{"compound": "diffusion of iron atoms along the Σ9 coincidence-site-lattice symmetric tilt boundary (221)[1-10] in fcc copper", "method": "GGA-PBEsol", "remark": "the same calculation in r2SCAN missed its lab check", "relative energy of substitutional Fe, referenced to the most stable Fe state there [eV]": 0.00, "energy difference between the substitutional Fe–vacancy pair on Cu sites and the most stable state of Fe there [eV]": 0.70, "excess energy of interstitial or interstitialcy Fe over the most favorable Fe state there [eV]": 1.05}
{"compound": "wurtzite AlN", "space_group": "P63mc", "system": "Zn on Al's site, in the growth that favours it most, with chemical potentials relative to the elements of 0 eV for Zn and -2.23 eV for Al", "method": "r2SCAN with HSE06 band edges", "remark": "not checked against measurements", "ΔE_f(q = -1) with the Fermi energy at the VBM [eV]": 3.85, "formation energy (E_F = E_g/2) [eV]": 1.05}
{"compound": "cleavage by OH⁻ in water of the Si–N bond of a corner SiF-NH unit in the silicon nitride cage cluster Si4(NH)6 with its remaining corners capped by H", "system": "3 further explicit waters, etchant at 1 mol/L, associative path", "method": "LC-ωPBE-D3(BJ)/SMD//B3LYP-D4", "remark": "this method missed its lab check", "ΔG of the product complex vs. separated reactants (25 °C) [kJ mol⁻¹]": -106.8}
{"compound": "one excess Co atom in hydrogenated a-SiCN at 39 at.% H", "system": "charge +2, mean over cells' lowest sites", "method": "r²SCAN", "remark": "this method missed its lab check; the glass is a bond-switching model", "first-neighbour distance of the Co atom [Å]": 1.82}
{"compound": "diamond cubic Si", "space_group": "Fd-3m", "system": "Hf on Si's site, neutral, Hf relaxed off the site, 1e20 defects/cm³", "method": "HSE06 (partly with r2SCAN force constants) + T-matrix and Boltzmann transport", "remark": "the same calculation in r2SCAN missed its lab check; from a small supercell, whose images affect the defect strongly", "lattice thermal conductivity (T = 300 K, boundary mean free path Λ_b = 20 nm) [W/m·K]": 11.5, "lattice thermal conductivity (T = 300 K, boundary mean free path Λ_b = 100 nm) [W/m·K]": 18.9, "lattice thermal conductivity (T = 300 K, boundary mean free path Λ_b = 1000 nm) [W/m·K]": 24.6}
{"compound": "(111)-oriented bixbyite In2O3 with a bare surface", "system": "C atom (in C5H7O2; bonded to H and 2 C) of reacted acetylacetone (enol) (split into C5H7O2 (on In) and H (on O)), coverage 0.56 per nm²", "method": "HSE06 ΔSCF on r2SCAN+rVV10 geometries", "remark": "other products may be lower", "C 1s core-electron binding energy (CEBE) from the adsorbate-free substrate's vacuum level on a scale anchored to one measured line [eV]": 289.57}
{"compound": "clean TiN(100)", "system": "C atom (bonded to 2 H, N and C) of intact adsorbed BuNH2, coverage 0.86 per nm²", "method": "PBEsol ΔSCF on r2SCAN+rVV10 geometries", "remark": "not checked against measurements; the hole is probably overscreened in this small cell", "core-level C 1s binding-energy shift (relative to C bonded to 2 H, N and C in gaseous BuNH2, after adding the adsorbate-free surface's work function) [eV]": -1.11}
{"compound": "InMe3 adsorbed on bare anatase TiO2(101)", "system": "coverage 0.86 per nm², intact", "method": "RPBE-D3//r2SCAN+rVV10", "remark": "not checked against measurements", "adsorption energy (negative if bound) [eV]": -1.02}
{"compound": "gas-phase ion-pair formation e⁻ + Zn(OH)(Me-amd) → Zn(OH)⁻ + Me-amd⁺ (rearranged) + e⁻", "system": "Me-amd: N,N'-dimethylacetamidinato", "method": "B2GP-PLYP-D3(BJ)//ωB97X-D3(BJ)", "remark": "not checked against measurements", "thermodynamic energy threshold E_thr at 0 K [eV]": 10.34}
{"compound": "fcc Ir", "space_group": "Fm-3m", "system": "Al migration by the vacancy mechanism, path: the lowest for long-range travel, on Ir's site, paired with a vacancy of Ir", "method": "r²SCAN", "remark": "the same calculation in PBEsol missed its lab check", "ΔP_min, lowest principal value of the transition-state elastic dipole tensor less the orientational average of the ground-state one (P > 0 for expansion) [eV]": -2.3, "intermediate principal value of the saddle-point elastic dipole tensor relative to the orientation-averaged ground state (positive = expansive) [eV]": 4.0, "maximum eigenvalue of the elastic dipole difference P_saddle − ⟨P_gs⟩, with ⟨ ⟩ the average over orientations (positive = expansive) [eV]": 15.4}
{"compound": "isolated Mo⁰–W⁰ atom pair", "system": "lowest electronic state found, relative to the separate atoms", "method": "scalar-relativistic LDA", "remark": "not checked against measurements; lacks spin-orbit coupling, which matters here", "energy relative to the separated atoms at R = 1.8 Å [eV]": -5.967, "energy relative to the separated atoms at R = 2 Å [eV]": -6.653}
{"compound": "single Sn atom on freestanding monolayer h-BN with a tetravacancy (one N and its three nearest neighbours missing)", "method": "r2SCAN+rVV10", "remark": "this method missed its lab check", "depth of the deepest binding site below the free-atom energy (positive if bound) [eV]": 7.29, "adsorption energy at the most stable site relative to bulk Sn, negative if more stable than the bulk [eV]": -3.90, "most favorable site energy, adatom on the perfect sheet as reference [eV]": -6.73}